DFT results

Within r²SCAN+rVV10, monoclinic Ag1 Te2 in P21/c is found to have an average volume per atom of 27.6 Å³ per atom. Within r²SCAN, averaged at 300 K, stannite Cu2MnSnSe4 in I-42m is found to have a mean hole effective mass mh* of 1.03 m_0. Within r2SCAN, cubic Al1 Mg1 Pd1 Sc1 in F-43m is found to have a line resistivity at 8 nm linewidth and 300 K (square cross-section, r2SCAN) of 74.7 μΩ-cm. Within r2SCAN, hexagonal B1 Ce1 Li1 in P-62m is found to have an average volume per atom of 16.2 Å³ per atom. Within r2SCAN, trigonal B1 N1 Zn8 in P3m1 is found to have an energy width ΔE of the transparent range above the lowest plasmon resonance of 0.00 eV, a width of the energy window where the principal components of Re ε differ in sign of 0.60 eV, a CIELAB chroma of 9, a CIE L* of 85, a CIELAB red–green component of 0.00 and a b* component in CIE L*a*b* color space of -9. Within Boltzmann equation in PET-MAD (on a structure that the potential relaxed and DFT didn't), m-LaNbO4 (temperature: 600) is found to have a phonon mean free path at which the normalized cumulative κL reaches 0.5 (BTE with an MLFF, T = 600 K) of 3.5 nm. triclinic O8 S3 in P1 (gap: G0W0) was studied in the Bethe-Salpeter equation (on r²SCAN's bands, from G0W0's gap), where its computed E_opt (lowest bright exciton, QP gap from G0W0) equals 5.66 eV. monoclinic Cs2 Ge1 O3 in C2/m was studied in r²SCAN+rVV10, where its formation energy equals -1.91 eV per atom.